Computed values

cyclo[CH(SiH2)CHCHCHCH] adsorbed on Ni/Si-terminated NiSi(010) (axes b < a < c) was studied in rev-vdW-DF2 (remark: this method missed its lab check), where its formation energy (gas-phase references: SiH$_{4}$, CH$_{4}$, H$_{2}$) equals 3.32 eV. Within optB88-vdW//rev-vdW-DF2, Ru(CO)$_{2}$ adsorbed on the Ru (10-11) facet (remark: the same calculation in rev-vdW-DF2 missed its lab check) is found to have a formation energy ΔE$_{f}$ with respect to solid ruthenium and gaseous CH$_{4}$, H$_{2}$O and H$_{2}$ of 2.04 eV.